Crystal	Functional	Heat of formation [eV/atom]
double perovskite Ba₂ScNbO₆	GGA-PBE	-3.26